Computed values

| crystal | space group | system | lab value | functional | result |
|---|---|---|---|---|---|
| tetragonal BiCaOBr2F | No. 129 | - | - | r²SCAN | calculated density 5.75 g/cm³; E_hull (compound itself excluded from the hull) 2 meV atom⁻¹; cohesive energy 4.05 eV atom⁻¹ |
| triclinic Ti7Zr4SbO24 | No. 1 | - | - | r²SCAN | formation energy -3.29 eV atom⁻¹ |
| LiBaAs | P-6m2 | - | - | r²SCAN | net magnetization 0.00 μB/atom |
| tetragonal rubidium aluminum telluride (RbAlTe2) | No. 140 | against: water | - | G0W0 from r²SCAN | computed fundamental band gap from G₀W₀ 3.42 eV |
| tetragonal Ca2Ge7O16 | No. 117 | neutral O vacancy defect (v_O) | - | r²SCAN | net magnetic moment of the vacancy supercell relative to the pristine supercell 0.00 μB |
| tetragonal ReWSrNaO8 | No. 82 | - | - | r²SCAN | K0 50 GPa |
| krutaite (CuSe2) | - | (100) facet | - | BEEF-vdW, on RPBE's structures | ΔE_ads of O* (DFT, BEEF-vdW) 1.57 eV; E_ads of OOH (BEEF-vdW) 4.29 eV; BEEF-vdW adsorption energy difference E_ads(O) − E_ads(OOH) -2.72 eV |
| tetragonal yttrium nickel bromide (Y5Ni2Br2) | No. 140 | - | - | r²SCAN | computed band-gap energy 0.00 eV |
| tetragonal Cd2Rh5B2As | No. 127 | - | - | LDA | V/N 12.8 A^3/atom |
| cubic zinc iron rhodium oxide (Zn2Fe3RhO8) | No. 212 | - | - | r²SCAN+U | OH adsorption free energy 0.61 eV; OER overpotential 0.59 V; ΔG_O* − ΔG_OH* 1.03 eV |
| tetragonal MgSO4 | No. 82 | - | MgSO4 (orthorhombic): density 2.93 g/cm³ | HSEsol | computed minimum direct band gap 7.48 eV; calculated density 1.91 g/cm³; E_hull (compound itself excluded from the hull) 42 meV atom⁻¹ |
| (221) tetragonal intermetallic Ti4PdZnGa10 surface | No. 123 | - | - | RPBE | adsorption energy of atomic hydrogen at the GGA-RPBE level -0.16 eV |